hydroxylated wurtzite ZnO(0001) surface with 5.6 OH per nm² in bridge sites, surface O atom (bonded to H and Zn, and to O of the adsorbate; donating an H bond to O; 0.5 Å above the adsorbate-free surface's top heavy atom) beside adsorbed atomic O, coverage 0.92 per nm²
functional: r2SCAN on r2SCAN+rVV10 geometries
remark: the slab has an unscreened polarization field; a bond of the surface opens; less sure, as electrons probably drifted into a level that the hole pulls down
Bader charge of O (with the core hole, counting its charge): -0.48 e

AlN(0001) with 0.75 ML OH and 0.25 ML H$_{2}$O together capping every top Al atom, surface O atom (bonded to Al, and to B of the adsorbate; level with the adsorbate-free surface's top heavy atom) beside intact adsorbed BCl3, coverage 1.00 per nm²
functional: r2SCAN on r2SCAN+rVV10 geometries
remark: the slab has an unscreened polarization field; the surface is metastable, as it has a lower form; a bond of the surface opens
Bader charge of O (ground state): -1.64 e
Bader charge of O (with the core hole, counting its charge): -0.93 e

bare Si0.5Ge0.5(100), with buckled dimers (p(2×2)), O atom (in OH; bonded to H, and to Si of the surface) of reacted H2O2 (split into OH (on Ge and Si) and OH (on Si)), coverage 0.82 per nm²
functional: r2SCAN on r2SCAN+rVV10 geometries
remark: one random arrangement of the alloy; other products may be lower
Bader charge of O (ground state): -1.46 e
Bader charge of O (with the core hole, counting its charge): -0.90 e
adsorbate's gain of Bader electrons with the core hole (which overstates the charge transfer): 0.27

bare cubic TaN(100), distorted, O atom (bonded to Ru, and to Ta of the surface; one of 4 alike) of intact adsorbed RuO4, coverage 0.65 per nm²
functional: r2SCAN on r2SCAN+rVV10 geometries
remark: the thin slab distorts; the surface is metastable, as it has a lower form; partly dissociated, with a bond stretched by over 18%; may be in another magnetic state; a bond of the surface opens
Bader charge of O (ground state): -0.97 e
Bader charge of O (with the core hole, counting its charge): -0.65 e
adsorbate's gain of Bader electrons with the core hole (which overstates the charge transfer): 0.78

α-cristobalite SiO$_{2}$(101) slab carrying 4.9 OCH$_{3}$ per nm² of surface, O atom (in HO2; bonded to H and O; donating an H bond to O) of reacted O2 (turned into HO2 (with H from the slab, on C)), coverage 0.61 per nm²
functional: r2SCAN on r2SCAN+rVV10 geometries
remark: other products may be lower
Bader charge of O (ground state): -0.65 e

beta-Ga$_{2}$O$_{3}$ (space group C2/m), Zr–H complex (Zr$_{Ga}$–H$_{i}$), charge 0, on the Ga site with 6 O at 1.94 to 2.07 Å
functional: DFT-r2SCAN
Bader charge of O (mean over 2 atoms 5.4 Å from the defect's centre): -1.31 e

pristine monoclinic ZrO$_{2}$(-111), surface O atom (bonded to 2 Zr, and to Sn of the adsorbate; 0.1 Å above the adsorbate-free surface's top heavy atom) beside intact adsorbed Sn(NMe2)4, coverage 0.75 per nm²
functional: r2SCAN on r2SCAN+rVV10 geometries
Bader charge of O (ground state): -1.29 e
Bader charge of O (with the core hole, counting its charge): -0.81 e

hydroxyl-covered monoclinic HfO$_{2}$(-111) with OH densities of 2.3 nm⁻² (terminal) and 2.3 nm⁻² (bridging), surface O atom (bonded to 3 Hf, and to W of the adsorbate; 1.0 Å below the adsorbate-free surface's top heavy atom) beside the adsorbed product of the step O-H* + WCl5 → O-WCl4* + HCl, coverage 0.76 per nm²
functional: r2SCAN on r2SCAN+rVV10 geometries
remark: the product may have lower forms
Bader charge of O (ground state): -1.33 e
Bader charge of O (with the core hole, counting its charge): -0.83 e

bare hexagonal La2O3(0001), surface O atom (bonded to 3 La, and to Si of the adsorbate; 0.6 Å above the adsorbate-free surface's top heavy atom) beside reacted SiCl4 (split into Cl3Si (on La and O) and Cl (on La)), coverage 0.83 per nm²
functional: r2SCAN on r2SCAN+rVV10 geometries
remark: other products may be lower
Bader charge of O (ground state): -1.57 e

NH$_{2}$- and H-passivated Si(100)-2×1 (one of each per dimer, NH$_{2}$ lining one side of the row and H the other), O atom (in O2Ru; bonded to Ru, and to 2 Si of the surface) of reacted RuO4 (split into ORu (on Si) and 3 × O (on Si)), coverage 0.85 per nm²
functional: r2SCAN on r2SCAN+rVV10 geometries
remark: other products may be lower
Bader charge of O (ground state): -1.59 e
Bader charge of O (with the core hole, counting its charge): -0.97 e
adsorbate's gain of Bader electrons with the core hole (which overstates the charge transfer): 0.51

hydroxylated α-Al$_{2}$O$_{3}$(0001) termination with 15.3 μ-OH/nm², surface O atom (bonded to H and 2 Al, and to Co of the adsorbate; donating 2 H bonds to O; level with the adsorbate-free surface's top heavy atom) beside the adsorbed product of the step O-H* + CoCp(CO)2 → O-Co(CO)2* + CpH, coverage 0.73 per nm²
functional: r2SCAN on r2SCAN+rVV10 geometries
remark: the product may have lower forms
Bader charge of O (ground state): -1.42 e
Bader charge of O (with the core hole, counting its charge): -0.91 e

cubic In$_{2}$O$_{3}$, Mo–vacancy complex (Mo$_{In}$–V$_{In}$), charge 0, on the In site with 6 O at 2.18 Å and the In site with 6 O at 2.13 to 2.23 Å
functional: DFT-r2SCAN
Bader charge of O (mean over 2 atoms 3.0 Å from the defect's centre): -1.23 e
Bader charge of O (one atom 3.5 Å from the defect's centre): -1.20 e
Bader charge of O (mean over 2 atoms 3.9 Å from the defect's centre): -1.25 e
Bader charge of In (mean over 2 atoms 4.4 Å from the defect's centre): 1.94 e
Bader charge of In (one atom 5.0 Å from the defect's centre): 1.94 e

pristine Ta(110), O atom (bonded to C, and to 3 Ta of the surface) of intact adsorbed acetic acid, coverage 0.81 per nm²
functional: r2SCAN on r2SCAN+rVV10 geometries
remark: at best metastable, as a reacted form is lower
Bader charge of O (ground state): -1.24 e
Bader charge of O (with the core hole, counting its charge): -0.79 e
adsorbate's gain of Bader electrons with the core hole (which overstates the charge transfer): 0.55

cubic Y$_{2}$O$_{3}$ (space group Ia-3), Al–vacancy complex (Al$_{Y}$–V$_{O}$), charge -2, on the Y site with 6 O at 2.25 to 2.33 Å, atom: O with 1 Al at 1.83 Å and 3 Y at 2.28 to 2.39 Å, 1.8 Å from the defect
functional: DFT-r2SCAN
remark: the vacancy's electrons may be shared out unevenly
Bader charge of O (ground state): -1.58 e
change in the Bader charge of O (from the perfect crystal): -0.11 e

rutile TiO2 (space group P42/mnm), Ga on Ti's site next to Ga on Ti's site, charge -2, atom: O with 1 Ti at 1.85 Å and 2 Ga at 1.95 Å, 2.0 Å from the defect
functional: DFT-r2SCAN
Bader charge of O (ground state): -1.20 e
change in the Bader charge of O (from the perfect crystal): -0.03 e

cubic Sc$_{2}$O$_{3}$, F–vacancy complex (F$_{O}$–V$_{O}$), charge +1
functional: DFT-r2SCAN
remark: leaves out electrons in basins with no nucleus
Bader charge of O (one atom 4.2 Å from the defect's centre): -1.39 e
Bader charge of O (one atom 4.5 Å from the defect's centre): -1.37 e
Bader charge of O (one atom 5.6 Å from the defect's centre): -1.37 e

HfZrO4 (space group Pc), Ta on Hf's site next to interstitial O, polar orthorhombic phase, Hf and Zr in alternate (001) planes, charge +1, on the O site with 2 Zr at 2.04 to 2.16 Å and 1 Hf at 2.13 Å
functional: DFT-r2SCAN
Bader charge of O (mean over 2 atoms 3.8 Å from the defect's centre): -1.30 e
Bader charge of Hf (one atom 3.9 Å from the defect's centre): 2.67 e

HfSiO4 (space group I41/amd), B on Si's site next to a vacancy of O, charge +1
functional: DFT-r2SCAN
Bader charge of O (one atom 1.5 Å from the defect's centre): -1.51 e
Bader charge of O (mean over 2 atoms 1.9 Å from the defect's centre): -1.47 e
Bader charge of Hf (one atom 2.7 Å from the defect's centre): 2.73 e
Bader charge of O (mean over 2 atoms 3.0 Å from the defect's centre): -1.48 e
Bader charge of O (mean over 2 atoms 3.2 Å from the defect's centre): -1.48 e
Bader charge of Hf (one atom 3.3 Å from the defect's centre): 2.69 e

hydroxylated rutile SnO$_{2}$(110) slab, 4.7 terminal OH and 4.7 μ-OH per nm², surface O atom (bonded to 2 Sn, and to Ga of the adsorbate; 0.7 Å below the adsorbate-free surface's top heavy atom) beside the adsorbed product of the step O-GaEt2* + H2O → O-GaEt(OH)* + C2H6 (earlier: GaEt3 binds at O-H and loses Et as C2H6), coverage 0.78 per nm²
functional: r2SCAN on r2SCAN+rVV10 geometries
remark: the product may have lower forms
Bader charge of O (ground state): -1.29 e
Bader charge of O (with the core hole, counting its charge): -0.79 e

cubic Ir (space group Fm-3m), brittle cleavage on a (111) plane containing an interstitial oxygen layer, 3.91 O per nm² or 1 per 4 primitive cells of the plane, neutral cell, cut between atomic planes 2.22 Å apart, with O in the crystal before cleaving
functional: DFT-r2SCAN
Bader charge of O: -0.95 e
shortest O-Ir distance: 1.924 Å
expansion normal to the sheet: 0.34 Å

cubic TiC (space group Fm-3m), oxygen trapped by the carbon vacancy, O next to 6 Ti
functional: DFT-r2SCAN
Bader charge of O: -1.39 e
Bader volume of O: 10.8 Å³

monoclinic HfO$_{2}$(010) sandwiched between Mo(110) electrodes with 5.6 additional O atoms/nm², O atom (bonded to 3 Hf at 2.07 to 2.13 Å; 2.3 Å from the defect's centre; 3.7 Å into the monoclinic HfO2(010) from the electrode's outer plane) at an O vacancy (1.7 Å into the monoclinic HfO2(010) from the electrode's outer plane) in a stack
functional: DFT-r2SCAN
remark: one small model of the interface
Bader charge of O (ground state): -1.38 e
gain of electrons on the atom with a core hole (in the bands within about 1 eV of the Fermi level): -0.01

bare MgO(100) surface, surface O atom (bonded to 4 Mg, and to Ta of the adsorbate; 0.7 Å above the adsorbate-free surface's top heavy atom) beside intact adsorbed TaCl5, coverage 0.71 per nm²
functional: r2SCAN on r2SCAN+rVV10 geometries
remark: a bond of the surface opens
Bader charge of O (ground state): -1.40 e
Bader charge of O (with the core hole, counting its charge): -0.87 e

OH- and H-passivated Ge(100)-2×1 (one of each per dimer, OH lining one side of the row and H the other), surface O atom (bonded to H and Ge, and to Ga of the adsorbate; 0.1 Å below the adsorbate-free surface's top heavy atom) beside the adsorbed product of the step O-H* + GaMe3 → O-GaMe2* + CH4, coverage 0.78 per nm²
functional: r2SCAN on r2SCAN+rVV10 geometries
remark: the product may have lower forms
Bader charge of O (ground state): -1.27 e
Bader charge of O (with the core hole, counting its charge): -0.80 e